Task: estimate the rev-vdW-DF2 result for the reaction HfH(cyclo[CCHCHCHCH])* → HfH* + cyclo[CCHCHCHCH]* on Hf/N-terminated HfN(100) (remark: DFT didn't follow the whole path).
Answer: Hf-C bond length in the transition state (breaking bond) 4.03 Å, rigid-slab imaginary frequency at the first-order saddle point, given as a positive number 59 1/cm, net QTAIM charge on the adsorbate in the transition state -1.26 e and zero-point energy contribution to the forward activation barrier -0.09 eV